monoclinic HfO₂, calcium-on-hafnium substitution, μ_tot(q = 0) = 0 μB, μ_tot(q = -1) = 1 μB, q = -1 in a metastable atomic configuration
functional: r²SCAN
remark: one charge is never the lowest (negative U); one vibration describes it poorly; such values missed their lab check
ħΩ (charge 0, 0/-1 configuration coordinate): 58 meV
Huang–Rhys factor for lattice relaxation after the charge-state change 0 → -1, evaluated in charge state -1: 100
ħΩ (charge -1, 0/-1 configuration coordinate): 40 meV

α-quartz SiO2 (P3221), interstitial O, net spin 1 μB at charge +1 and 0 μB at charge 0, in a metastable form at charge +1
functional: HSE06
remark: such values missed their lab check
ħΩ (charge +1, +1/0 configuration coordinate): 35 meV
relaxation energy in charge state 0, from the equilibrium geometry of charge state +1: 1.95 eV
Huang–Rhys factor for lattice relaxation after the charge-state change +1 → 0, evaluated in charge state 0: 44
ħΩ (charge 0, +1/0 configuration coordinate): 40 meV
emission FWHM at 0 K for electron capture in charge state +1: 0.76 eV

beta-Si₃N₄, iron-on-silicon substitution, spin magnetic moments of 4 and 5 μB in charge states 0 and -1, respectively
functional: HSE06
remark: the spin is unsure; may be a broken-symmetry spin state; such values missed their lab check
ħΩ (charge 0, 0/-1 configuration coordinate): 62 meV
relaxation energy in charge state -1, from the equilibrium geometry of charge state 0: 0.73 eV
Huang–Rhys factor for lattice relaxation after the charge-state change 0 → -1, evaluated in charge state -1: 8.8
ħΩ (charge -1, 0/-1 configuration coordinate): 72 meV
emission FWHM at 0 K for electron capture in charge state 0: 0.60 eV

ZnGaInO₄ (#10), zinc on the gallium site, cation-ordered structure, total magnetic moment 2 μB for q = +1 and 1 μB for q = 0, metastable configuration at q = +1
functional: DD-r2SCAN
remark: such values missed their lab check
ħΩ (charge +1, +1/0 configuration coordinate): 24 meV
relaxation energy in charge state 0, from the equilibrium geometry of charge state +1: 1.23 eV
Huang–Rhys factor for lattice relaxation after the charge-state change +1 → 0, evaluated in charge state 0: 36
ħΩ (charge 0, +1/0 configuration coordinate): 30 meV
emission FWHM at 0 K for electron capture in charge state +1: 0.48 eV